First-principles data

compound; case; functional; remark; ΔE_ads for the molecularly adsorbed state (negative = stable) [eV]
clean (0001) facet of Ru; "tetrakis(dimethylamido)hafnium adsorbed on a full inhibitor layer of 1,2,4-triazole (bound by triazole → C2H3N3*; 3.8 per nm²), less one molecule per cell,, cell footprint 1.57 nm²"; rev-vdW-DF2//r2SCAN+rVV10; "not checked against measurements; it binds more strongly between the inhibitors"; -0.80
clean (110) facet of W; (dimethylamino)dimethyl(3,3,3-trifluoropropyl)silane adsorbed, cell footprint 1.13 nm²; rev-vdW-DF2//r2SCAN+rVV10; this method missed its lab check on desorption; -1.21
amorphous HfO2 with 6.7 OH per nm²; "tetrakis(ethylmethylamido)hafnium adsorbed on a full inhibitor layer of aniline (bound by aniline + OH* → C6H6N* + H2O; 4.2 per nm²), less one molecule per cell,, 1.19 nm² cell"; HSE06-D3(BJ)//r2SCAN+rVV10; "not checked against measurements; crowded by its periodic images; one patch of a glass that a learned potential made"; -1.03
SiOCH, modeled as methylated amorphous SiO2 with 2.8 Si-CH3 and 1.4 OH per nm²; "RuO4 adsorbed on a full inhibitor layer of methanesulfonic acid (bound by MeSO3H + OH* → CH3SO3* + H2O; 0.7 per nm²), cell footprint 1.45 nm²"; rev-vdW-DF2//r2SCAN+rVV10; "not checked against measurements; one patch of a glass that a learned potential made; the slab may have a lower form"; -0.40
clean (111) facet of Cu; "methoxo(methyl)bis(methylcyclopentadienyl)hafnium adsorbed on a full inhibitor layer of butylphosphonic acid (bound by BuPO3H2 → PC4H10O3* + ½ H2; 5.4 per nm²), less one molecule per cell,, cell footprint 1.48 nm²"; optB88-vdW//r2SCAN+rVV10; "not checked against measurements; the reference layer relaxed to a lower form"; -0.82
bare tetragonal W2N(001), of the β-Mo2N type; aniline adsorbed, 1.46 nm² cell; RPBE//r2SCAN+rVV10; "not checked against measurements; its electronic state is in doubt; the slab has a lower form"; -1.28
clean TiSi2(001) with the C54 structure; "tetrakis(dimethylamido)hafnium adsorbed on a full inhibitor layer of butanal (bound by butanal → C4H7O* + H*; 3.8 per nm²), less one molecule per cell,, cell footprint 1.57 nm²"; optB88-vdW//r2SCAN+rVV10; "not checked against measurements; the inhibitors move aside, over an unknown barrier; the slab has a lower form"; -1.30
a-Si3N4 surface bearing 4.3 NH2 groups and 4.3 NH groups per nm²; "(cyclopentadienyl)trimethoxohafnium adsorbed on a full inhibitor layer of acetylacetone (enol) (bound by Hacac + NH2* → C5H7O2* + NH3; 3.4 per nm²), cell footprint 1.16 nm²"; optB88-vdW//r2SCAN+rVV10; "not checked against measurements; one patch of a glass that a learned potential made; the slab has a lower form"; -1.10
Ru(0001) surface covered by disordered RuO2 with 3.8 OH/nm² (Ru native-oxide model); MoOCl4 adsorbed, cell footprint 1.57 nm²; rev-vdW-DF2//r2SCAN+rVV10; "not checked against measurements; includes a rearrangement of the surface; its electronic state is in doubt; one patch of a glass that a learned potential made"; -1.90
clean TiN(100); "bis(ethylcyclopentadienyl)ruthenium adsorbed on a full inhibitor layer of 3-hexyne (bound by hexyne → C6H9* + ½ H2; 2.8 per nm²), cell footprint 1.78 nm²"; optB88-vdW//r2SCAN+rVV10; "not checked against measurements; its electronic state is in doubt"; -0.92
clean (110) facet of Mo; "MoCl5 adsorbed on a full inhibitor layer of pivalic acid (bound by tBuCOOH → C5H9O* + O* + ½ H2; 2.6 per nm²), cell footprint 1.54 nm²"; optB88-vdW//r2SCAN+rVV10; "not checked against measurements; it binds more strongly between the inhibitors; the adsorbed precursor is ionized, so this holds only at about one per cell"; -1.00
bare Ir(111); aniline adsorbed, 1.02 nm² cell; r2SCAN+rVV10; -; -2.91
amorphous Al2O3 surface bearing 7.2 OH groups per nm²; "H2O adsorbed on a full inhibitor layer of butylphosphonic acid (bound by BuPO3H2 + OH* → PC4H10O3* + H2O; 5.4 per nm²), cell footprint 1.11 nm²"; ωB97M-V//r2SCAN+rVV10; "r2SCAN+rVV10 missed its lab check on layers' densities and losses; one patch of a glass that a learned potential made; the reference surface relaxed to a lower form; the slab has a lower form"; -0.51
Cu2O(100) with bridging OH at an areal density of 5.6/nm², standing in for copper's native oxide; "tricarbonyl(trimethylenemethane)ruthenium adsorbed on a full inhibitor layer of aniline (bound by aniline + OH* → C6H6N* + H2O; 4.2 per nm²), less one molecule per cell,, cell footprint 1.43 nm²"; optB88-vdW//r2SCAN+rVV10; not checked against measurements; -0.84
hydroxylated m-ZrO2(-111) with 4.5 × 10¹⁴ bridging OH/cm²; MoO2Br2 adsorbed, cell footprint 1.33 nm²; rev-vdW-DF2//r2SCAN+rVV10; "not checked against measurements; includes a rearrangement of the surface; the adsorbed molecule has a nearly broken bond"; -2.19
amorphous WO3 with an OH density of 4.1 nm⁻², as a model of native W oxide; "bis(ethylcyclopentadienyl)ruthenium adsorbed on a full inhibitor layer of butylphosphonic acid (bound by BuPO3H2 + OH* → PC4H10O3* + H2O; 1.4 per nm²), cell footprint 1.46 nm²"; optB88-vdW//r2SCAN+rVV10; "not checked against measurements; its electronic state is in doubt; one patch of a glass that a learned potential made"; -1.23
bare TiC(100); MoCl5 adsorbed, 1.21 nm² cell; r2SCAN+rVV10; not checked against measurements; -4.36